DFT results

Ag$_{5}$Pt$_{3}$ (P4/mmm, #123) by PET-OMAD-S (machine-learned potential) -> lowest ω$_{opt}$(Γ) (< 0 if imaginary) 39.06 1/cm
MnTiSb (P4/nmm, #129) by WC -> lowest ω$_{opt}$(Γ) (< 0 if imaginary) 101.6 1/cm
CoCrTi$_{2}$ (P4/mmm, #123) by MACE-MPA-0 (machine-learned potential) -> lowest ω$_{opt}$(Γ) (< 0 if imaginary) 144.6 1/cm
ordered AlAs$_{0.5}$Sb$_{0.5}$ (R$\bar{3}$m, #166) by PET-OMat-S (machine-learned potential) -> lowest ω$_{opt}$(Γ) (< 0 if imaginary) 73.71 1/cm
HfVO4 (C2/m) by GGA-PBEsol -> lowest ω$_{opt}$(Γ) (< 0 if imaginary) 80.95 1/cm
Ru$_{3}$Ti$_{2}$Y (P4/mmm, #123) by GGA-PBEsol -> lowest ω$_{opt}$(Γ) (< 0 if imaginary) 88.74 1/cm
CuMg$_{2}$As$_{2}$O$_{8}$ (P$\bar{1}$, #2) by GGA-PBEsol -> lowest ω$_{opt}$(Γ) (< 0 if imaginary) 110.0 1/cm
Ag$_{4}$Au$_{5}$Pt (P4/mmm, #123) by EAM (force field) -> lowest ω$_{opt}$(Γ) (< 0 if imaginary) 26.15 1/cm
Co$_{3}$WTi$_{2}$Ge$_{3}$ (Amm2, #38) by GGA-PBEsol -> lowest ω$_{opt}$(Γ) (< 0 if imaginary) 46.99 1/cm
NiRhMg$_{2}$Sb$_{2}$ (Ibam, #72) by GGA-PBEsol -> lowest ω$_{opt}$(Γ) (< 0 if imaginary) 63.65 1/cm
CuGe$_{2}$As$_{3}$ (Cc, #9) by PET-OMAD-S (machine-learned potential) -> lowest ω$_{opt}$(Γ) (< 0 if imaginary) 49.63 1/cm
Ni$_{2}$CoSr (R$\bar{3}$m, #166) by MACE-MPA-0 (machine-learned potential) -> lowest ω$_{opt}$(Γ) (< 0 if imaginary) 68.59 1/cm
WVGe$_{4}$ (C2/m, #12) by PET-MAD-S 1.6 (machine-learned potential) -> lowest ω$_{opt}$(Γ) (< 0 if imaginary) 135.2 1/cm
copper(II) tantalate (CuTa$_{2}$O$_{6}$) (Imm2, #44) by GGA-PBEsol -> lowest ω$_{opt}$(Γ) (< 0 if imaginary) 72.03 1/cm
TiNiZnIn (F-43m) by WC -> lowest ω$_{opt}$(Γ) (< 0 if imaginary) 142.8 1/cm
BiIrY (P$\bar{6}$2m, #189) by GGA-PBEsol -> lowest ω$_{opt}$(Γ) (< 0 if imaginary) 67.85 1/cm
PdCaGe (P2$_{1}$/c, #14) by GGA-PBEsol -> lowest ω$_{opt}$(Γ) (< 0 if imaginary) 53.93 1/cm
PtY$_{5}$Te$_{4}$ (I4/mmm, #139) by GGA-PBEsol -> lowest ω$_{opt}$(Γ) (< 0 if imaginary) 34.88 1/cm
WVAsP (Pmn2$_{1}$, #31) by SevenNet-0 (machine-learned potential) -> lowest ω$_{opt}$(Γ) (< 0 if imaginary) 64.11 1/cm
cesium silver bismuth chloride (Cs$_{2}$AgBiCl$_{6}$) (I4/m, #87) by PET-OMAD-S (machine-learned potential) -> lowest ω$_{opt}$(Γ) (< 0 if imaginary) 15.31 1/cm
RhNbBaO$_{6}$ (P312, #149) by GGA-PBEsol -> lowest ω$_{opt}$(Γ) (< 0 if imaginary) 61.29 1/cm
AlFe$_{3}$Sc$_{2}$ (P6$_{3}$/mmc, #194) by PET-OMat-S (machine-learned potential) -> lowest ω$_{opt}$(Γ) (< 0 if imaginary) 116.3 1/cm
GaHf$_{2}$N (P6$_{3}$/mmc, #194) by GGA-PBEsol -> lowest ω$_{opt}$(Γ) (< 0 if imaginary) 57.69 1/cm
Ca3Sn (P63/m) by GGA-PBEsol -> lowest ω$_{opt}$(Γ) (< 0 if imaginary) 55.66 1/cm